r2SCAN with HSE06 band edges gives CaGe on 3C-SiC(001) (remark: this method failed its lab check) an electron Schottky barrier of 0.57 eV and a hole Schottky barrier of 1.65 eV. r2SCAN+rVV10 with HSE06 band edges gives Fm-3m ZrB12(100) on P4/nmm SnO(001) (remark: this method failed a lab check: a barrier's change between two metals on one substrate) an electron Schottky barrier of -0.11 eV and a hole Schottky barrier of 0.35 eV. r2SCAN with HSE06 band edges predicts that a LaSi2/InGaAs2(001) Schottky junction (remark: this method failed a lab check: a barrier's change between two contacts on one III–V crystal; this method failed a lab check: a barrier's change between two nitrides or other such compounds on Si or Ge) has an electron Schottky barrier of -0.13 eV and a hole Schottky barrier of 0.65 eV. r2SCAN+rVV10 with HSE06 band edges predicts that C2/m TaAs2(100) on Pnma LaLuO3(111) (remark: this method failed a lab check: a barrier's change between two metals on one substrate) has an electron Schottky barrier of 3.20 eV and a hole Schottky barrier of 3.35 eV. r2SCAN+rVV10 with HSE06 band edges predicts that P6/mmm LaGa2(10-12) deposited on P4mm BaTiO3(100) (remark: this method failed a lab check: a barrier's change between two metals on one substrate) has an electron Schottky barrier of 0.06 eV and a hole Schottky barrier of 3.22 eV. r2SCAN with HSE06 band edges predicts that YCu5 on AlN(10-10) (remark: this method failed its lab check) has an electron Schottky barrier of 2.50 eV and a hole Schottky barrier of 3.11 eV. r2SCAN+rVV10 with HSE06 band edges predicts that C2/m Pt3Si(11-1) deposited on Pnma InSbS3(001) (remark: this method failed a lab check: a barrier's change between two metals on one substrate) has an electron Schottky barrier of 0.66 eV and a hole Schottky barrier of 1.49 eV. r2SCAN with HSE06 band edges predicts that a Ti3Ga/Si(110) Schottky junction (remark: this method failed its lab check) has an electron Schottky barrier of 0.26 eV and a hole Schottky barrier of 0.85 eV. r2SCAN with HSE06 band edges predicts that a Hf2Cu/Si(001) Schottky junction (remark: this method failed its lab check) has an electron Schottky barrier of 0.45 eV and a hole Schottky barrier of 0.67 eV. r2SCAN+rVV10 with HSE06 band edges predicts that the Tl(0001)/Li2CO3(001) interface has an electron Schottky barrier of 3.02 eV. r2SCAN with hybrid band edges predicts that GaN with an amorphous Al0.5La0.5O0.91N0.39 overlayer (remark: a learned potential made the glass; this method failed a lab check: barrier for electrons) has a CBO (insulator − the semiconductor) of 1.502 eV. r2SCAN+rVV10 with HSE06 band edges gives I4/mmm MoSi2(001) on P-3m1 Rb2PtC2(10-10) (remark: this method failed a lab check: a barrier's change between two metals on one substrate) an electron Schottky barrier of 1.36 eV and a hole Schottky barrier of 0.13 eV. r2SCAN with hybrid band edges predicts that GaN with an amorphous Si0.8La0.2O1.38N0.35 overlayer (remark: a learned potential made the glass; this method failed a lab check: barrier for electrons) has a CBO (insulator − the semiconductor) of 3.024 eV. r2SCAN with hybrid band edges predicts that amorphous Ta0.6La0.4O2.1 on Si3Ge (remark: a learned potential made the glass; this method failed its lab check) has a CBO (insulator − the semiconductor) of 1.637 eV and a VBO (semiconductor − the insulator) of 3.313 eV. r2SCAN with HSE06 band edges predicts that a Ca/CdTe(110) Schottky junction (remark: this method failed a lab check: a barrier's change between two contacts on one III–V crystal; this method failed a lab check: a barrier's change between two nitrides or other such compounds on Si or Ge) has an electron Schottky barrier of 0.18 eV and a hole Schottky barrier of 1.07 eV. r2SCAN+rVV10 with HSE06 band edges predicts that Fd-3m LiZn(100) on I41/a HfGeO4(001) (remark: this method failed a lab check: a barrier's change between two metals on one substrate) has an electron Schottky barrier of 1.18 eV and a hole Schottky barrier of 5.06 eV.